Computed values

a shorted capacitor of wurtzite Ga0.67Sc0.33N (0001) between N-ended VN(111) electrodes, 8 cation planes thick, ordered alloy with zigzag chains of the rarer cation, rock-salt VN strained to fit the film, abrupt single-domain model by LDA on r2SCAN+rVV10 geometries (remark: not checked against measurements; an electrode reconstructed) -> out-of-plane electric field in the film (negative when opposite to the polarization) -1.8 MV/cm
a shorted capacitor of tetragonal (P4mm) PbZr0.5Ti0.5O3 (001) between Ni(001) electrodes, 17 cation planes thick, ending in (Zr,Ti)O2, ordered alloy, fcc Ni strained to fit the film, abrupt single-domain model by RPBE on r2SCAN+rVV10 geometries (remark: not checked against measurements; carriers spilled into the film in r2SCAN+rVV10, so barriers and fields reflect a pinned band edge, not the interface) -> out-of-plane electric field in the film (negative when opposite to the polarization) -4.4 MV/cm
a shorted capacitor of polar (Pca21) Hf0.5Zr0.5O2 (001) between W(110) electrodes, 8 cation planes thick, ordered alloy, bcc W strained to fit the film, abrupt single-domain model, polarization counted from cubic fluorite, with Mg in place of all the outermost cations and 1 O removed for each outermost cation at its top interface, polarized away from the top interface by LDA on r2SCAN+rVV10 geometries (remark: not checked against measurements; the film became distorted at an interface) -> out-of-plane electric field in the film (negative when opposite to the polarization) -4.0 MV/cm
shorted metal-ferroelectric-metal structure of Pca2_1 HfO2(111) with Ru(0001) as top and bottom electrodes, 6 cation planes thick, hcp Ru strained to fit the film, abrupt single-domain model, polarization counted from cubic fluorite, with 1/2 O removed for each outermost cation at its top interface, polarized toward the top interface by RPBE on r2SCAN+rVV10 geometries (remark: not checked against measurements) -> out-of-plane electric field in the film (negative when opposite to the polarization) -1.0 MV/cm
shorted metal-ferroelectric-metal structure of Pca2_1 Hf0.5Zr0.5O2(001) with Mo(110) as top and bottom electrodes, 8 cation planes thick, ordered alloy, bcc Mo strained to fit the film, abrupt single-domain model, polarization counted from cubic fluorite, with Ti in place of all the outermost cations at its top interface, polarized toward the top interface by RPBE on r2SCAN+rVV10 geometries (remark: not checked against measurements) -> out-of-plane electric field in the film (negative when opposite to the polarization) 2.9 MV/cm
shorted metal-ferroelectric-metal structure of Pca2_1 ZrO2(001) with Mo(110) as top and bottom electrodes, 8 cation planes thick, bcc Mo strained to fit the film, abrupt single-domain model, polarization counted from cubic fluorite, with 1/2 O added for each outermost cation at its top interface, polarized toward the top interface by r2SCAN+rVV10 (remark: not checked against measurements) -> out-of-plane electric field in the film (negative when opposite to the polarization) -0.2 MV/cm
short-circuited TiC(111)/HfO2(001)/TiC(111) capacitor with a polar Pca2_1 film and Ti-terminated electrodes, 8-cation-layer film, NaCl-type TiC coherently strained to it, single domain, atomically abrupt interfaces, cubic fluorite as the polarization reference by TASK on r2SCAN+rVV10 geometries (remark: not checked against measurements; the film became distorted at an interface) -> out-of-plane electric field in the film (negative when opposite to the polarization) -3.8 MV/cm
short-circuited VN(111)/ZrO2(001)/VN(111) capacitor with a polar Pca2_1 film and N-terminated electrodes, 8-cation-layer film, NaCl-type VN coherently strained to it, single domain, atomically abrupt interfaces, cubic fluorite as the polarization reference by LDA on r2SCAN+rVV10 geometries (remark: not checked against measurements; the electrode is strained by up to 5.0%; an electrode reconstructed) -> out-of-plane electric field in the film (negative when opposite to the polarization) 4.7 MV/cm
a shorted capacitor of polar (Pca21) Hf0.5Zr0.5O2 (001) between O-ended RuO2(100) electrodes, 10 cation planes thick, ordered alloy, rutile RuO2 strained to fit the film, abrupt single-domain model, polarization counted from cubic fluorite by r2SCAN+rVV10 (remark: not checked against measurements; sensitive to spin) -> out-of-plane electric field in the film (negative when opposite to the polarization) -7.2 MV/cm
short-circuited TiN(111)/Hf0.5Zr0.5O2(001)/TiN(111) capacitor with a polar Pca2_1 film and Ti-terminated electrodes, 8 cation layers thick, ordered alloy, rock-salt TiN strained to match the film, abrupt interfaces, single domain, polarization referenced to cubic fluorite, 1/6 extra O per outermost cation at the top interface, polarization pointing away from that interface by r2SCAN+rVV10 (remark: not checked against measurements; the film became distorted at an interface) -> out-of-plane electric field in the film (negative when opposite to the polarization) -2.8 MV/cm
shorted metal-ferroelectric-metal structure of Pca2_1 Hf0.5Zr0.5O2(001) with Ir(111) as top and bottom electrodes, 8 cation planes in the ordered alloy film, lattice mismatch taken up by straining the fcc iridium, sharp-interface monodomain model, polarization relative to the cubic fluorite parent by RPBE on r2SCAN+rVV10 geometries (remark: not checked against measurements; the electrode is strained by up to 6.7%) -> out-of-plane electric field in the film (negative when opposite to the polarization) 2.6 MV/cm
hexagonal wurtzite Al0.67Sc0.33N(0001) slab between the Ti-terminated (111) surfaces of two TiN electrodes shorted together, 8 cation layers, zigzag-chain ordered alloy, rock-salt TiN lattice-matched to the film, abrupt monodomain, interfacial electrode metal plane at the top interface substituted by Mo, polarization directed away from the top interface by LDA on r2SCAN+rVV10 geometries (remark: not checked against measurements; the electrode is strained by up to 5.6%; an electrode reconstructed) -> out-of-plane electric field in the film (negative when opposite to the polarization) 4.2 MV/cm
short-circuited TiN(111)/HfO2(001)/TiN(111) capacitor with a polar Pca2_1 film and N-terminated electrodes, 8-cation-layer film, NaCl-type TiN coherently strained to it, single domain, atomically abrupt interfaces, cubic fluorite as the polarization reference by TASK on r2SCAN+rVV10 geometries (remark: not checked against measurements; an electrode reconstructed) -> out-of-plane electric field in the film (negative when opposite to the polarization) 11.8 MV/cm
a shorted capacitor of wurtzite Al0.86B0.14N (0001) between Cu(111) electrodes, 8 cation planes thick, ordered alloy with zigzag chains of the rarer cation, fcc Cu strained to fit the film, abrupt single-domain model by r2SCAN+rVV10 (remark: not checked against measurements; the electrode is strained by up to 6.1%) -> out-of-plane electric field in the film (negative when opposite to the polarization) -3.6 MV/cm
shorted metal-ferroelectric-metal structure of Pca2_1 Hf0.5Zr0.5O2(111) with Re(0001) as top and bottom electrodes, ordered alloy, 6 cation layers thick, Re (hcp) strained to the film's in-plane lattice, single-domain state, abrupt interfaces, polarization zero at cubic fluorite by LDA on r2SCAN+rVV10 geometries (remark: not checked against measurements) -> out-of-plane electric field in the film (negative when opposite to the polarization) 0.9 MV/cm
a shorted capacitor of tetragonal (P4mm) BaTiO3 (001) between Fe(001) electrodes, 16 cation planes thick, ending in TiO2 below and BaO above, bcc Fe strained to fit the film, abrupt single-domain model, polarized away from the top interface, reached by spontaneous reversal from the opposite polarity by PBEsol on r2SCAN+rVV10 geometries (remark: not checked against measurements; carriers spilled into the film in r2SCAN+rVV10, so barriers and fields reflect a pinned band edge, not the interface) -> out-of-plane electric field in the film (negative when opposite to the polarization) -0.2 MV/cm
metal-ferroelectric-metal stack of (111)-oriented Pca2_1 Hf0.5Zr0.5O2 and Pt(111) electrodes at zero bias, 6 cation planes thick, ordered alloy, fcc Pt strained to fit the film, abrupt single-domain model, polarization counted from cubic fluorite, with 1/2 O added for each outermost cation at its top interface, polarized toward the top interface by LDA on r2SCAN+rVV10 geometries (remark: not checked against measurements; an electrode reconstructed; the film became distorted at an interface) -> out-of-plane electric field in the film (negative when opposite to the polarization) 5.8 MV/cm
short-circuited Cr(001)/BaTiO3(001)/Cr(001) capacitor with a tetragonal P4mm film, 17 cation planes thick, ending in BaO, bcc Cr strained to fit the film, started as one domain, polarity named as it started by PBEsol on r2SCAN+rVV10 geometries (remark: not checked against measurements; the film split into two opposed domains, so its polarization and field are only means; carriers spilled into the film in r2SCAN+rVV10, so barriers and fields reflect a pinned band edge, not the interface; rough, as the potential in the film isn't linear) -> out-of-plane electric field in the film (negative when opposite to the polarization) 0.0 MV/cm
a shorted capacitor of tetragonal (P4mm) PbZr0.5Ti0.5O3 (001) between Au(001) electrodes, 16 cation planes thick, ending in (Zr,Ti)O2 below and PbO above, ordered alloy, fcc Au strained to fit the film, abrupt single-domain model, polarized toward the top interface by RPBE on r2SCAN+rVV10 geometries (remark: not checked against measurements; sensitive to the k-mesh) -> out-of-plane electric field in the film (negative when opposite to the polarization) -3.3 MV/cm
(0001)-oriented wurtzite Al0.75Sc0.25N between shorted (110)-oriented vanadium electrodes, 8 cation planes, ordered alloy with the minority cation along zigzag chains, strained bcc V electrodes (film lattice), single ferroelectric domain by PBEsol on r2SCAN+rVV10 geometries (remark: not checked against measurements; the electrode is strained by up to 5.3%; an interface reacted) -> out-of-plane electric field in the film (negative when opposite to the polarization) 2.9 MV/cm
short-circuited TiN(111)/ZrO2(001)/TiN(111) capacitor with a polar Pca2_1 film and Ti-terminated electrodes, 8 cation planes thick, rock-salt TiN strained to fit the film, abrupt single-domain model, polarization counted from cubic fluorite, with 1/2 O added and 1/2 H added for each outermost cation at its top interface, polarized away from the top interface by RPBE on r2SCAN+rVV10 geometries (remark: not checked against measurements; a band edge is near the Fermi level in r2SCAN+rVV10, so carriers may spill into the film) -> out-of-plane electric field in the film (negative when opposite to the polarization) -3.0 MV/cm
metal-ferroelectric-metal stack of (001)-oriented Pca2_1 Hf0.5Zr0.5O2 and Rh(001) electrodes at zero bias, 8 cation planes in the ordered alloy film, lattice mismatch taken up by straining the fcc rhodium, sharp-interface monodomain model, polarization relative to the cubic fluorite parent by r2SCAN+rVV10 (remark: not checked against measurements; the electrode is strained by up to 6.2%; an electrode reconstructed) -> out-of-plane electric field in the film (negative when opposite to the polarization) 3.8 MV/cm
short-circuited TaN(111)/Hf0.5Zr0.5O2(001)/TaN(111) capacitor with a polar Pca2_1 film and Ta-terminated electrodes, 8 cation layers thick, ordered alloy, rock-salt TaN strained to match the film, abrupt interfaces, single domain, polarization referenced to cubic fluorite, 1/2 extra O per outermost cation at the top interface, polarization pointing away from that interface by LDA on r2SCAN+rVV10 geometries (remark: not checked against measurements; an electrode reconstructed) -> out-of-plane electric field in the film (negative when opposite to the polarization) 5.6 MV/cm
shorted metal-ferroelectric-metal structure of Pca2_1 ZrO2(001) with W(110) as top and bottom electrodes, 8 cation planes thick, bcc W strained to fit the film, abrupt single-domain model, polarization counted from cubic fluorite, with 1/2 O removed for each outermost cation at its top interface, polarized away from the top interface by TASK on r2SCAN+rVV10 geometries (remark: not checked against measurements) -> out-of-plane electric field in the film (negative when opposite to the polarization) 3.2 MV/cm
FE Hf0.5Zr0.5O2(001) (Pca2_1) between Si-terminated CoSi2(001) plates with no voltage across them, 8 cation planes thick, ordered alloy, fluorite-type CoSi2 strained to fit the film, abrupt single-domain model, polarization counted from cubic fluorite, with 1/2 O removed and 1/2 N added for each outermost cation at its top interface, polarized toward the top interface by r2SCAN+rVV10 (remark: not checked against measurements; the electrode is strained by up to 5.1%) -> out-of-plane electric field in the film (negative when opposite to the polarization) 2.4 MV/cm
a shorted capacitor of wurtzite Ga0.67Sc0.33N (0001) between Ag(111) electrodes, 8 cation planes thick, ordered alloy with zigzag chains of the rarer cation, fcc Ag strained to fit the film, abrupt single-domain model by r2SCAN+rVV10 (remark: not checked against measurements) -> out-of-plane electric field in the film (negative when opposite to the polarization) -4.4 MV/cm
hexagonal wurtzite Ga0.67Sc0.33N(0001) slab between the Si-terminated (111) surfaces of two NiSi2 electrodes shorted together, 8 cation planes, zigzag-chain alloy, strained fluorite-type NiSi2 electrodes, atomically sharp interfaces, single domain by PBEsol on r2SCAN+rVV10 geometries (remark: not checked against measurements) -> out-of-plane electric field in the film (negative when opposite to the polarization) -0.4 MV/cm
shorted capacitor of tetragonal (P4mm) BaTiO3 (001) between Ru(0001) electrodes, 11 cation planes thick, ending in BaO, hcp Ru strained to fit the film, single domain by RPBE on r2SCAN+rVV10 geometries (remark: not checked against measurements; an interface reacted) -> out-of-plane electric field in the film (negative when opposite to the polarization) 0.5 MV/cm
short-circuited TiC(001)/PbZr0.5Ti0.5O3(001)/TiC(001) heterostructure with PbZr0.5Ti0.5O3 in the tetragonal P4mm phase, 16 cation planes thick, ending in (Zr,Ti)O2 below and PbO above, ordered alloy, rock-salt TiC strained to fit the film, abrupt single-domain model, polarized toward the top interface by r2SCAN+rVV10 (remark: not checked against measurements; the electrode is strained by up to 7.7%; carriers spilled into the film in r2SCAN+rVV10, so barriers and fields reflect a pinned band edge, not the interface) -> out-of-plane electric field in the film (negative when opposite to the polarization) -3.7 MV/cm
short-circuited Pd(001)/PbZr0.5Ti0.5O3(001)/Pd(001) capacitor with a tetragonal P4mm film, 17-cation-layer film ending in PbO, ordered cation arrangement, fcc Pd coherently strained to the film, monodomain by r2SCAN+rVV10 (remark: not checked against measurements; an interface reacted) -> out-of-plane electric field in the film (negative when opposite to the polarization) 0.7 MV/cm
a shorted capacitor of polar (Pca21) HfO2 (001) between Mo(110) electrodes, 8 cation planes thick, bcc Mo strained to fit the film, abrupt single-domain model, polarization counted from cubic fluorite, with 1 O added for each outermost cation at its top interface, polarized away from the top interface by RPBE on r2SCAN+rVV10 geometries (remark: not checked against measurements) -> out-of-plane electric field in the film (negative when opposite to the polarization) 0.2 MV/cm
shorted metal-ferroelectric-metal structure of Pca2_1 Hf0.5Zr0.5O2(001) with Au(111) as top and bottom electrodes, 8 cation planes in the ordered alloy film, lattice mismatch taken up by straining the fcc gold, sharp-interface monodomain model, polarization relative to the cubic fluorite parent by PBEsol on r2SCAN+rVV10 geometries (remark: not checked against measurements; an electrode reconstructed) -> out-of-plane electric field in the film (negative when opposite to the polarization) 0.6 MV/cm